Calculated properties

the Boltzmann equation for a metal (r2SCAN, scaled by Ziman's formula, with PBEsol's spin-orbit correction) run on orthorhombic TiHfN (#65), spin-orbit: if heavy finished: r2SCAN Ziman electron-phonon resistivity at 77 K, SOC-corrected where applicable = 3.18 micro-ohm cm
the Boltzmann equation for a metal (r2SCAN, scaled by Ziman's formula, with PBEsol's spin-orbit correction) run on tetragonal HfScN₂ (#141) finished: r2SCAN Ziman electron-phonon resistivity at 77 K, SOC-corrected where applicable = 0.79 micro-ohm cm
the Boltzmann equation for a metal (r2SCAN, scaled by Ziman's formula, with PBEsol's spin-orbit correction) run on orthorhombic Hf₄C₃ (#65), spin-orbit: if heavy finished: r2SCAN Ziman electron-phonon resistivity at 77 K, SOC-corrected where applicable = 3.43 micro-ohm cm
the Boltzmann equation for a metal (r2SCAN, scaled by Ziman's formula, with PBEsol's spin-orbit correction) run on trigonal Ge₂Te₃ (#162) finished: r2SCAN Ziman electron-phonon resistivity at 77 K, SOC-corrected where applicable = 24.70 micro-ohm cm